Simulation summary

Q: What does PBEsol give for Pb5SSe4 [C2/m] (+1% biaxial strain in the (001) plane)?
A: The ΔE vs. the undeformed cell is 1.697 meV atom⁻¹ and the direction-averaged in-plane stress σip (positive for tension) is 0.995 GPa.

Task: estimate the r²SCAN+D3(BJ) result for Hf2ZrNbS8 [P3m1, No. 156] (under 8 GPa pressure).
Answer: lattice parameter along the a axis 3.473 angstrom, lattice constant c 21.64 angstrom, theoretical density 5.861 g/cm³ and mean nearest-neighbor separation 2.488 angstrom

Task: estimate the PBEsol result for Ta6InBi [Pm-3, No. 200].
Answer: atomic volume 18.6 A^3/atom

Q: What does PET-MAD-S 1.6 (machine-learned potential) give for Hg3Mg5S7Se [P3m1, No. 156] (remark: without LO-TO splitting)?
A: The highest-frequency Γ mode without LO–TO splitting is 390 cm⁻¹.

Q: What does mBEEF give for Pd6Ag2B [Fm-3m, No. 225]?
A: The atomic volume is 14.6 A^3/atom.

Q: What does GW (G₀W₀@r²SCAN) give for C4H12I4N2 [P-1] (at 3 GPa)?
A: The calculated Eg is 3.52 eV.

Q: What does optB88-vdW give for PdHF6 [C2/m, No. 12] ((001) biaxial strain, ε = -0.75%)?
A: The atomic volume is 11.4 A^3/atom.

Q: What does MACE-MPA-0 (machine-learned potential) give for Mn2Fe5Co [P4mm, No. 99]?
A: The heat of formation is 0.04 eV/atom.

Task: estimate the PBEsol result for La2GaNiO6 [R-3, No. 148].
Answer: heat of formation -2.51 eV/atom

Task: estimate the r2SCAN result for Li3SbS3 [R-3, No. 148] ((0001) biaxial strain, ε = -1%).
Answer: ε⊥ (normal to the (0001) plane) 0.528 %

Q: What does HISS give for Ta7Co [Im-3m] (on the lattice of V7Co)?
A: The magnetic moment per atom is 0.08 μ_B/atom.

Q: What does TPSS give for Zr3TaSi2 [P-3m1]?
A: The N(E) within ~0.2 eV of EF is 0.621 states/eV per atom.